DFT results

| Compound | Case | Method | Remark | Result |
|---|---|---|---|---|
| low-density amorphous InGaZnO<sub>4</sub> (5.53 g/cm³) | In atom (bonded to 5 O; to 6 O without the defect; 2.43 Å from the defect) at an O vacancy (charge +2; the missing O was bonded to 3 In and 1 Ga; nearest metals Ga at 2.1 Å, In at 2.4 Å, In at 2.4 Å, In at 2.6 Å and In at 3.1 Å) | LAK on r²SCAN geometries | such values missed their lab check, which had only other elements; a learned potential made the glass | ¹¹⁵In quadrupolar coupling constant C_Q 218 MHz |
| oxygen-containing 70° asymmetric GB with boundary planes (10 -6 -4 1) and (8 -6 -2 -9) in hcp ruthenium | lowest arrangement found, 3.97 solute atoms per nm² | PBEsol | not checked against measurements; the solute changed the boundary's structure; a lower structure may exist | E<sub>seg</sub> relative to the most stable site in bulk Ru, averaged per solute atom (negative if bound) -2.84 eV |
| oxygen vacancy in amorphous In–Zn–O (In:Zn = 1:2) | 156-atom sample no. 5, Fermi level at the conduction band minimum, against ½O2 | r2SCAN | a learned potential made the glass; not checked against measurements | site-minimum formation energy, charge +2 1.74 eV |
| isolated neutral Mn–Cd atom pair | lowest electronic state found, relative to the separate atoms | scalar-relativistic Hartree-Fock | not checked against measurements | two-body interaction energy at 0.7 Å separation 587.1 eV; two-body interaction energy at 0.8 Å separation 351.6 eV; two-body interaction energy at 0.9 Å separation 222.9 eV; two-body interaction energy at 1 Å separation 147.7 eV; two-body interaction energy at 1.1 Å separation 101.5 eV; two-body interaction energy at 1.2 Å separation 69.68 eV |
| gas-phase dissociative electron attachment e⁻ + MgMe2 → MgMe + CH3⁻ | - | PBE0-D3(BJ)//ωB97X-D3(BJ) | not checked against measurements | thermochemical threshold at 0 K 2.63 eV |
| N in fcc Cu (at the Σ3 (112)[1-10] STGB) | interstitial, 6.39 solute atoms per nm² | r2SCAN | the solute changed the boundary's structure | nearest-neighbour N–Cu spacing (minimum) 1.97 Å; Bader charge of the N solute -1.10 e; segregation-induced normal expansion of the grain boundary, relative to the undecorated boundary 0.37 Å |
| amorphous In-Ga-Zn-O (In:Ga:Zn = 2:2:1) | O atom (bonded to 3 Ga; 3.01 Å from the defect) at interstitial H (charge +1; as a hydroxyl; nearest metals Ga at 2.4 Å, Ga at 2.4 Å, In at 2.9 Å, In at 3.1 Å and Ga at 3.1 Å) | HSE06 on r²SCAN geometries | such values missed their lab check; a learned potential made the glass | ¹⁷O quadrupole coupling constant (C_Q) 4.41 MHz |
| amorphous Si<sub>3</sub>N<sub>4</sub> substrate covered with NH<sub>2</sub> at 4.3 per nm² and NH at 4.3 per nm² | etch step (*N)3SiF + H2O(g) → (*N)2SiF(OH) + *NH (H2O breaking the Si-N back bond), at the Si that starts bonded to F at 1.61, N at 1.74, N at 1.74 and N at 1.75 Å, whose 1.74 Å bond breaks, 1.16 nm² cell | transition-state theory on HSE06-D3(BJ)//r²SCAN+rVV10 | r2SCAN+rVV10 missed its lab check on barriers; a lower path may exist; its edge-sharing tetrahedra may be unusually reactive; one patch of a glass that a learned potential made; one site of one small amorphous model; the surface is metastable, as it has a lower form | log₁₀[r(1 Torr, 25 °C)/s⁻¹] for reaction from the gas phase (r per free site) -25.8; log₁₀[r(1 Torr, 250 °C)/s⁻¹] for reaction from the gas phase (r per free site) -13.9; log₁₀[r(1 Torr, 600 °C)/s⁻¹] for reaction from the gas phase (r per free site) -7.4; log10(k/s⁻¹) for barrier crossing from the adsorbed state at 25 °C -24.9; log10(k/s⁻¹) for barrier crossing from the adsorbed state at 250 °C -9.2; log10(k/s⁻¹) for barrier crossing from the adsorbed state at 600 °C -0.9 |
| a-SiO<sub>2</sub> (4.1 OH/nm²) | reaction O-H* + MoO2Cl2 → O-MoO2Cl* + HCl at a full inhibitor layer of dichlorodimethylsilane (bound by SiMe2Cl2 + H* → SiC2H6Cl* + HCl; 2.8 per nm²), less one molecule per cell,, 1.45 nm² cell, gas at 10 Pa | transition-state theory on HSE06-D3(BJ)//r²SCAN+rVV10 | not checked against measurements; one patch of a glass that a learned potential made; the slab has a lower form; with estimated vibrations | Arrhenius parameter E<sub>a</sub> for the rate constant from the adsorbed state at 400 °C 0.97 eV; lg(k/s⁻¹) for the reaction starting from the adsorbed state, 400 °C 6.0; log10 of the backward rate constant (s⁻¹) at 400 °C 9.1; log10 γ (γ = reaction probability per collision) at 400 °C -5.6 |
| amorphous InGaO_x (In/Ga = 2/1) | Ga atom (bonded to 4 O; 2.86 Å from the defect) at interstitial H (charge -1; as H on metal; nearest metals Ga at 1.5 Å, Ga at 2.6 Å, Ga at 2.9 Å, In at 2.9 Å and In at 3.3 Å) | HSE06 on r²SCAN geometries | such values missed their lab check; a learned potential made the glass; usually not the lowest form at this charge; includes a lasting rearrangement of the glass; the sign means little, as η is near 1 | ⁷¹Ga quadrupole coupling constant (C_Q) -14.7 MHz |
| unsupported (001) nanosheet comprising 6 cationic layers of orthorhombic Pca21-Hf<sub>0.5</sub>Zr<sub>0.5</sub>O<sub>2</sub> | polar axis c, Hf and Zr in alternate planes, at -1.5% biaxial strain, bare, faces named by its polarization as cut | r²SCAN+rVV10 | not checked against measurements; the film left that phase as it relaxed, and what it became depends on the search | mean metal–ligand bond distance ⟨d⟩ in metal layer 1 numbered from the positive polar face 2.051 Å; mean metal–ligand bond distance ⟨d⟩ in metal layer 2 numbered from the positive polar face 2.108 Å; mean metal–ligand bond distance ⟨d⟩ in metal layer 3 numbered from the positive polar face 2.114 Å; mean metal–ligand bond distance ⟨d⟩ in metal layer 4 numbered from the positive polar face 2.114 Å; mean metal–ligand bond distance ⟨d⟩ in metal layer 5 numbered from the positive polar face 2.108 Å; mean metal–ligand bond distance ⟨d⟩ in metal layer 6 numbered from the positive polar face 2.051 Å |
| B-substituted wurtzite AlN (8.33% cation-site substitution) | (0001) film at -3% biaxial strain, one quasi-random Al44B4N48 cell, lowest unconstrained path found for polarization reversal in 48 formula units | HSE06 on r²SCAN+rVV10 geometries | - | calculated VBM–CBM gap (at the transition state) 5.49 eV |
| smooth, adsorbate-free (211)-oriented BCC Mo surface | primitive surface cell | PBEsol + Boltzmann transport | the same calculation in r2SCAN missed its lab check | diffuse scattering fraction 1 - p (0 for specular scattering) 0.413; current-direction-averaged slope of film resistivity versus inverse thickness per surface, thick-film limit 4.61 μΩ cm nm; thickness-normalised excess resistivity Δρ·d for one surface of a thick film, current in the [1-1-1] direction 3.65 μΩ cm nm; thickness-normalised excess resistivity Δρ·d for one surface of a thick film, current in the [01-1] direction 5.57 μΩ cm nm; degree of diffuse electron scattering 1 - p without relaxation (0 when purely specular) 0.446; (ρ − ρ<sub>bulk</sub>)·d per surface of a thick film in the fully diffuse limit 11.14 μΩ cm nm |
| amorphous In-Ga-Zn-O (In:Ga:Zn = 5:1:3) | In atom (bonded to 6 O; 3.40 Å from the defect) at interstitial H (charge -1; as H on metal; nearest metals In at 1.8 Å, In at 2.3 Å, In at 2.4 Å, Zn at 2.7 Å and In at 3.4 Å) | LAK on r²SCAN geometries | such values missed their lab check, which had only other elements; a learned potential made the glass; usually not the lowest form at this charge; includes a lasting rearrangement of the glass | ¹¹⁵In quadrupolar coupling constant C_Q -145 MHz |
| nitrogen-on-oxygen substitutional defect in In<sub>2</sub>O<sub>3</sub> (amorphous) | at an O site originally bonded to In at 2.12 Å, In at 2.13 Å, In at 2.26 Å, In at 2.36 Å | HSE06 | a learned potential made the glass; not checked against measurements, and a related check on crystals missed; a single hole may be bound too weakly; one site in one model | effective Hubbard correlation energy U of the defect -0.33 eV |
| substrate-free ZrO<sub>2</sub> film 6 cation layers thick, cut parallel to the (100) plane of the monoclinic P21/c crystal | with 1 × (O added as a peroxide) on each face per 28 Å² cell | HSE06 on r²SCAN+rVV10 geometries | not checked against measurements | surface formation energy (mean of both faces, relative to the crystal and free O2 at 0 K) 1.96 J/m²; excess energy over the bulk monoclinic (P21/c) polymorph and free O<sub>2</sub> molecules at 0 K 565.5 meV per cation; reaction energy per O added to the bare film as a peroxide from O<sub>2</sub> (negative if favourable) 0.585 eV; absolute vacuum-level difference between the two surfaces 0.00 eV; ionisation energy change ΔIE from the bare film (bulk band-edge reference, two-face average) 0.12 eV |